Calculated properties

formula & symmetry & case & theory & remark & result \\
\hline
tetragonal Gd$_{2}$AgZn & P4/mmm & - & N12 & - & density of states within about 0.2 eV of the Fermi level 2.157 states/eV per atom; mean Fermi velocity 1.143 10⁵ m/s; spin polarisation near the Fermi level -67.30 %; largest spin moment on one atom 6.607 μB \\
BaY2O2 & I4/mmm & - & r2SCAN+rVV10 & - & density of states within about 0.2 eV of the Fermi level 0.524 states/eV per atom \\
trigonal Al$_{4}$N$_{3}$P & P3m1 & - & optB88-vdW & - & density of states within about 0.2 eV of the Fermi level 0.043 states/eV per atom \\
RhPt2Ni2Al5 & - & (110) film, about 8 Å thick (on the ordered crystal's own axes), with Co for the outermost Pt & PBEsol & - & density of states within about 0.2 eV of the Fermi level 0.463 states/eV per atom; spin polarisation near the Fermi level -13.46 %; largest spin moment on one atom 0.702 μB \\
trigonal LaYCu$_{2}$Si$_{2}$ & P$\bar{3}$m1 & (11$\bar{2}$0) slab, 4.1 Å thick film & HSE06 & doubtful: the cells may differ in a second way, such as a distortion that only some of them made, so their differences needn't come from the stated change & density of states within about 0.2 eV of the Fermi level 0.310 states/eV per atom \\
hexagonal SrCu$_{3}$Si$_{2}$ & P6$_{3}$/mmc & (10$\bar{1}$0) slab, 7.0 Å thick film & optPBE-vdW & - & density of states within about 0.2 eV of the Fermi level 0.466 states/eV per atom \\
MgScZr$_{2}$ & - & (110)-oriented slab, thickness ~9 Å, Li replacing the outermost Mg atoms & vdW-DF2 & - & density of states within about 0.2 eV of the Fermi level 1.428 states/eV per atom \\
Ir4Al & - & (100) film, about 9 Å thick ({310} on the underlying cubic axes) & PBEsol & - & density of states within about 0.2 eV of the Fermi level 0.904 states/eV per atom \\
trigonal ordered TaW$_{4.5}$Mo$_{0.5}$ & P$\bar{3}$m1 & (10$\bar{1}$0) slab, 7.8 Å thick film & r2SCAN & - & density of states within about 0.2 eV of the Fermi level 0.715 states/eV per atom \\
tetragonal NbRu$_{3}$Ge$_{2}$ & P4/mmm & (1 0 1) slab, 11.4 Å thick film & r2SCAN & - & density of states within about 0.2 eV of the Fermi level 0.518 states/eV per atom \\
tetragonal HfTa$_{2}$N & P4/nmm & (1 0 0) slab, 6.5 Å thick film & HSE06 & - & density of states within about 0.2 eV of the Fermi level 0.541 states/eV per atom \\
hexagonal NiSn$_{3}$ & P6$_{3}$/m & (0001) slab, 5.9 Å thick film & TM & doubtful & density of states within about 0.2 eV of the Fermi level 0.577 states/eV per atom \\
Hf3P & Cmcm & - & r2SCAN & - & density of states within about 0.2 eV of the Fermi level 0.526 states/eV per atom \\
YbCr2Si2 & I4/mmm & (100) surface, 3.7 Å film & PBEsol+SOC & 4f moments left out & density of states within about 0.2 eV of the Fermi level 1.000 states/eV per atom; largest spin moment on one atom 0.010 μB \\
CaLaS$_{2}$ & - & (110)-oriented slab, slab thickness ca. 12 Å, Miller indices {100} in the underlying cubic lattice, Mg substitution at the outermost Ca positions & MS0 & - & density of states within about 0.2 eV of the Fermi level 0.390 states/eV per atom \\
NiAgCu5 & I4mm & (100) surface, 3.9 Å film & r2SCAN & - & density of states within about 0.2 eV of the Fermi level 0.396 states/eV per atom; spin polarisation near the Fermi level -14.20 %; largest spin moment on one atom 0.886 μB \\
Ti2TaNbC3 & R3m & - & BLYP & - & density of states within about 0.2 eV of the Fermi level 0.546 states/eV per atom \\
rhombohedral LaFe$_{2}$Si & R$\bar{3}$m & (11$\bar{2}$0) slab, 4.0 Å thick film & r2SCAN+rVV10 & - & density of states within about 0.2 eV of the Fermi level 0.722 states/eV per atom; spin polarisation near the Fermi level -40.65 %; largest spin moment on one atom 2.720 μB \\
rhombohedral YNi$_{4}$ZnSn$_{2}$ & R$\bar{3}$m & (11$\bar{2}$0) slab, 8.4 Å thick film & PBEsol & - & density of states within about 0.2 eV of the Fermi level 0.693 states/eV per atom \\
YRh3P & I4mm & (100) surface, 5.9 Å film & r2SCAN & - & density of states within about 0.2 eV of the Fermi level 0.567 states/eV per atom \\
tetragonal ordered InP$_{0.5}$As$_{0.5}$ & P4/mmm & (1 1 0) slab, 13.9 Å thick film & PBEsol & - & density of states within about 0.2 eV of the Fermi level 0.649 states/eV per atom \\
tetragonal Y$_{3}$Rh$_{2}$In & P4/mmm & (1 1 0) slab, 7.2 Å thick film & HSE06 & doubtful & density of states within about 0.2 eV of the Fermi level 0.457 states/eV per atom \\
tetragonal VMoN & P4/nmm & (1 0 0) slab, 4.3 Å thick film & vdW-DF2 & - & density of states within about 0.2 eV of the Fermi level 0.987 states/eV per atom \\
tetragonal YNiCuSi$_{2}$ & I$\bar{4}$m2 & - & HSE03 & - & density of states within about 0.2 eV of the Fermi level 0.304 states/eV per atom \\
SrLa5In6 & Immm & (001) surface, 8.3 Å film & HSE06 & - & density of states within about 0.2 eV of the Fermi level 1.020 states/eV per atom \\
tetragonal Ba$_{3}$Ni$_{2}$O$_{6}$ & I4/mmm & (1 0 1) slab, 3.8 Å thick film & r2SCAN & - & density of states within about 0.2 eV of the Fermi level 0.395 states/eV per atom; spin polarisation near the Fermi level 17.77 %; largest spin moment on one atom 0.953 μB \\
MgIn$_{2}$As$_{2}$ & - & (10$\bar{1}$0)-oriented slab, roughly 10 angstroms thick, using the ordered phase's crystallographic axes, outermost indium atoms replaced by thallium & HSE03 & - & density of states within about 0.2 eV of the Fermi level 0.526 states/eV per atom \\
orthorhombic FeCoNi$_{3}$ & Cmcm & - & LDA & - & density of states within about 0.2 eV of the Fermi level 0.986 states/eV per atom; spin polarisation near the Fermi level -67.14 %; largest spin moment on one atom 2.677 μB \\
FePt$_{4}$Pd & - & (101)-oriented slab, slab thickness of about 11 Å & r2SCAN & - & density of states within about 0.2 eV of the Fermi level 1.071 states/eV per atom; spin polarisation near the Fermi level -8.70 %; largest spin moment on one atom 3.469 μB \\
trigonal ScHf$_{2}$N$_{3}$ & P$\bar{3}$m1 & - & OFR2 & - & density of states within about 0.2 eV of the Fermi level 0.252 states/eV per atom \\
tetragonal U$_{2}$Pt$_{2}$In & P4/mbm & (1 0 0) slab, 11.5 Å thick film & LDA & not the ground state & density of states within about 0.2 eV of the Fermi level 2.880 states/eV per atom; spin polarisation near the Fermi level 66.84 %; largest spin moment on one atom 2.273 μB \\
tetragonal Hf$_{2}$NiZnN & P4/nmm & (1 0 0) slab, 13.6 Å thick film & PBEsol & - & density of states within about 0.2 eV of the Fermi level 0.438 states/eV per atom \\